DFT results

When Cd2HgTe3 (I4/mmm) is calculated with GGA-PBEsol, the density of states N(E) averaged over approximately E$_F$ ± 0.2 eV is 0.480 states/eV per atom.
We ran GGA-PBEsol on VPd7 (Fm-3m) and found that its density of states N(E) averaged over approximately E$_F$ ± 0.2 eV is 1.445 states/eV per atom, its spin polarization P close to the Fermi level is 28.32 %, its shear modulus (VRH average) is 72.32 GPa, its VRH-averaged elastic modulus E is 193.7 GPa, its C$_{11}$ is 255.3 GPa and its C$_{12}$ is 172.9 GPa.
When hexagonal NbB$_2$ is calculated with GGA-PBEsol, the density of states N(E) averaged over approximately E$_F$ ± 0.2 eV is 0.337 states/eV per atom, the ⟨v$_F$⟩ is 8.279 10⁵ m/s, the shear modulus (VRH average) is 219.0 GPa, the VRH-averaged elastic modulus E is 529.2 GPa, the C$_{11}$ is 617.5 GPa and the C$_{12}$ is 123.3 GPa. When it is measured, the Young's modulus is 650 GPa (hexagonal).
We ran r²SCAN on Au$_3$PS$_4$ (P$\bar{4}$3m) and found that its density of states N(E) averaged over approximately E$_F$ ± 0.2 eV is 0.089 states/eV per atom.
When Ga$_2$Ag$_2$Y (I4/mmm) (external pressure of 2.5 GPa) is calculated with SCAN+rVV10, the density of states N(E) averaged over approximately E$_F$ ± 0.2 eV is 0.482 states/eV per atom.
When SnCd$_3$Se$_2$Te$_2$ (P4mm) is calculated with GGA-PBEsol, the density of states N(E) averaged over approximately E$_F$ ± 0.2 eV is 0.265 states/eV per atom.
We ran LDA on Pt$_2$TiS$_2$Se$_4$ (P3m1) and found that its density of states N(E) averaged over approximately E$_F$ ± 0.2 eV is 0.210 states/eV per atom.
We ran TM on NiRe$_5$ (P4/mmm) (with the lattice vectors of Mn$_5$Ni) and found that its density of states N(E) averaged over approximately E$_F$ ± 0.2 eV is 0.672 states/eV per atom.
We ran HSE on BiSnAg$_2$In (C2/m) and found that its density of states N(E) averaged over approximately E$_F$ ± 0.2 eV is 0.352 states/eV per atom.
When FeMoV$_6$ (Pm$\bar{3}$) is calculated with GGA-PBEsol, the density of states N(E) averaged over approximately E$_F$ ± 0.2 eV is 1.035 states/eV per atom and the E − E(P4/mmm) is 59.14 meV/atom.
When Pd$_2$La$_3$Ge$_4$ (C2/m) is calculated with MVS, the density of states N(E) averaged over approximately E$_F$ ± 0.2 eV is 0.458 states/eV per atom.
We ran GGA-PBEsol on HfZr4N5 (I4/mmm) (+2.25% biaxial strain in the (110) plane) and found that its density of states N(E) averaged over approximately E$_F$ ± 0.2 eV is 0.332 states/eV per atom, its elastic strain energy is 22.03 meV/atom and its average in-plane stress (tensile positive) is 12.97 GPa.
When ZnCu$_2$CrN (P4/mmm) is calculated with GGA-PBEsol, the density of states N(E) averaged over approximately E$_F$ ± 0.2 eV is 0.507 states/eV per atom, the spin polarization P close to the Fermi level is 24.67 %, the largest local magnetic moment (spin contribution) is 1.407 μ_B, the magnetocrystalline anisotropy energy (MAE, easy axis positive) is -0.031 meV/atom, the MCA energy density (+ easy axis, − easy plane) is -0.441 MJ/m³ and the local orbital moment on the most magnetic species is -0.010 μ_B.
When NbTiN$_2$ (P4/mmm) ((001) in-plane biaxial strain of +1.6%, no out-of-plane cell relaxation) is calculated with vdW-DF-cx, the density of states N(E) averaged over approximately E$_F$ ± 0.2 eV is 0.495 states/eV per atom, the ⟨v$_F$⟩ is 7.455 10⁵ m/s and the average in-plane stress (tensile positive) is 11.53 GPa.
We ran GGA-PBEsol on Al$_5$CoRh$_4$ (P4/mmm) and found that its density of states N(E) averaged over approximately E$_F$ ± 0.2 eV is 0.279 states/eV per atom.
When GaNi$_7$As$_2$ (I4/mmm) is calculated with HSE, the density of states N(E) averaged over approximately E$_F$ ± 0.2 eV is 0.244 states/eV per atom.